Computed values

With PBE0, we obtain for Ba2TaVO6 [I4/mmm, no. 139] a volume of 13.2 Å^3/atom.
Calculations on Na4Zn3S5 [Pnma, no. 62] with DD-RSH-CAM with spin-orbit coupling yield a theoretical smallest vertical gap relative to the band gap Eg, both from DD-RSH-CAM of 0.00 eV.
With r2SCAN, we obtain for the NbReB2(111) surface [Amm2, no. 38] a surface energy γ of 2.09 J m⁻².
Calculations on B2S2O9 [C2, no. 5] with r2SCAN+rVV10 yield a bulk modulus of 42 GPa.
Calculations on KNa2AuO2 [Ibam] with r2SCAN yield a ρ of 5.30 g cm⁻³, a formation energy with respect to competing phases of 55 meV atom⁻¹ and a cohesive energy of 3.17 eV/atom.
Calculations on the (211) surface of TaFeRu2 [Fm-3m] with r2SCAN yield an E_vac − EF of 4.10 eV.
With r2SCAN, we obtain for T2-phase Ta5GeB2 a volume of 14.2 Å^3/atom.
Calculations on cubic CdSe [F-43m, no. 216] with r2SCAN+rVV10 yield a theoretical Eg^dir of 1.02 eV. As measured, it has a band gap of 1.7 eV (sphalerite, 300 K, direct).
Calculations on Li2MgC3 [P-4n2] with r2SCAN, averaged at 300 K, over all directions yield an average hole effective mass of 0.73 m_e.
Calculations on the (11-21) surface of KPt4Cu [P-6m2] with r2SCAN yield a surface energy γ of 1.35 J m⁻².
With r2SCAN+U, we obtain for TaVO5 [Pnma, no. 62] (element: O) a surface oxygen vacancy formation energy of 3.34 eV.
Calculations on Pd2AgAu3 [Amm2] with r2SCAN yield a magnetic moment per atom of 0.00 μ_B/atom.
Calculations on Mg2FeRu(P2O7)2 [P-1, no. 2] with r2SCAN+D4 yield a volume of 11.1 Å^3/atom.
Calculations on Mn2Fe3As4 [P4_2/m, no. 84] with r2SCAN yield a maximum local moment m_max of 3.18 Bohr magnetons, a μ_0M_s of 0.00 T, a magnitude of the spin polarisation of the Fermi-level density of states of 0.00 % and a FM stabilisation energy against the most favourable competing order of -42.2 meV per magnetic atom.
Calculations on LaCu3 [Immm, no. 71] with r2SCAN+rVV10 yield a formation energy of -0.11 eV/atom.
Calculations on the Ti3Ga(112) surface [I4/mmm, no. 139] with r2SCAN yield an E_vac − EF of 4.25 eV.
Calculations on Ta36SnSi17C18 [P-6m2, no. 187] with r2SCAN yield a bulk modulus of 233 GPa.
With HSE06, we obtain for Rb7BaSbTe3 [Immm] a theoretical Eg^dir of 1.43 eV and a theoretical band gap with SOC of 1.32 eV.
Calculations on the W2Re3O2N8H5(010) surface [Cm, no. 8] with r2SCAN+rVV10 yield a surface energy γ of 3.23 J m⁻².
Calculations on Cu at an interstitial site (Cu_i) in V2Mo4O17 [P-1, no. 2] with r2SCAN yield an effective volume of one added copper atom of -2.5 Å3 and a M_tot(host cell + one Cu atom) − M_tot(host cell) of 1 Bohr magnetons.
With r2SCAN, we obtain for Ni9Pt [I4/mmm, no. 139] a maximum local moment m_max of 0.88 Bohr magnetons, a μ_0M_s of 0.73 T and a magnitude of the spin polarisation of the Fermi-level density of states of 78 %.
Calculations on La4O4N [R-3m, no. 166] with r2SCAN+rVV10 yield a magnetic moment per atom of 0.00 μ_B/atom.
Calculations on the Ba2Ta2O7(010) surface [Cmcm, no. 63] with r2SCAN yield a VBM depth below vacuum of 7.07 eV.
With r2SCAN, we obtain for Sc2HfN [P3m1, no. 156] a formation energy of -1.08 eV/atom.
Calculations on BiSbTe3 [P3m1] with HSE06 (remark: without spin-orbit coupling) yield a theoretical VBM–CBM gap of 0.79 eV.
Calculations on TaNCl2 [P63/m] with r2SCAN+rVV10 yield a volume of 23.6 Å^3/atom.
With r2SCAN, we obtain for Pt2B [P-3m1] a magnetic moment per atom of 0.00 μ_B/atom.
With r2SCAN, we obtain for MnTiN2 [P2/c, no. 13] a maximum local moment m_max of 3.91 Bohr magnetons, a μ_0M_s of 0.00 T, a magnitude of the spin polarisation of the Fermi-level density of states of 0.00 % and a FM stabilisation energy against the most favourable competing order of -69 meV per magnetic atom.
Calculations on Ba2ZnNiO5 [Amm2, no. 38] with r2SCAN yield a magnetic moment per atom of 0.00 μ_B/atom.
With the study of a defect in DD-RSH-CAM (with r2SCAN's lattice and size correction), we obtain for H at an interstitial site (H_i) in Al2Ge2O7 [C2/c, no. 15] a DD-RSH-CAM donor ionization energy of 2.02 eV, a defect acceptor level above the VBM (DD-RSH-CAM) of 6.16 eV, a distance of the deepest charge transition level from the closer band edge, calculated with DD-RSH-CAM of 2.02 eV and a DD-RSH-CAM formation energy of H_i⁺ at the VBM referenced to H2 gas of -4.00 eV.
Calculations on KGe2(AsO4)3 [R-3, no. 148] with PBEsol yield a shear modulus G of 49 GPa and a Young's modulus E of 118 GPa.
With r2SCAN+rVV10, we obtain for CsMgScSe2S [P2_1/m, no. 11] a theoretical VBM–CBM gap of 2.34 eV.